Co3Sn2Pd2Ni (P-4m2)
functional: DFT-r2SCAN
density: 9.879 g/cm³
mean NN distance: 2.656 Å
cell parameter a: 4.048 Å
cell length c: 7.033 Å
mean bond length between the Sn site and its 12 nearest neighbours: 2.742 Å

Au2Ni3B2 (C2/m)
functional: DFT-r2SCAN
density: 12.72 g/cm³
mean NN distance: 2.122 Å
cell parameter a: 8.625 Å
cell parameter along the b axis: 3.034 Å
cell length c: 6.575 Å
angle β between the conventional lattice vectors a and c: 116.2 °